With HSE06, we obtain for the (100) surface of In2Ga3Sb5 (I-4m2) (6.7 Å film) a computed smallest direct gap of 0.664 eV. Experimentally, bulk Ga0.6In0.4Sb (alloy, F-43m) has a band gap of 0.4 eV (polycrystal, 300 K, electrical and optical). Calculations on a neutral germanium antisite on the beryllium site (Ge_Be) in HgBeGeSe₄ (I4̄) (35-atom cell, from the pure elements) with HSE06 (remark: doubtful: it includes the strain energy of another functional's geometry) yield a formation energy E_f of 2.4 eV. Calculations on the (001) surface plane of Pb₂SO₄F₂ (C2/c) (8.2 Å film) with HSE06 yield an IP of 6.9 eV. Calculations on the (100) surface plane of CoLaSi₃ (I4mm) (6.2 Å film) with WC (remark: doubtful: it includes the strain energy of another functional's geometry) yield a surface energy σ of 1.5 J/m2.